{"compound": "Sn₂GeSi₅", "space_group": "Cm, No. 8", "method": "MACE-MPA-0 (machine-learned potential)", "modulus of rigidity (Hill average) [GPa]": 29.07, "Hill Young's modulus EH [GPa]": 76.29, "Poisson's ratio (Voigt–Reuss–Hill average)": 0.312, "empirical Vickers hardness estimate [GPa]": 4.389, "longitudinal wave velocity of the polycrystalline aggregate [km s⁻¹]": 5.240, "polycrystalline transverse sound velocity [km s⁻¹]": 2.738}
{"compound": "Ba₂SbNbO₆", "space_group": "P4/mmm, No. 123", "method": "PBE", "heat of formation [eV per atom]": -2.35}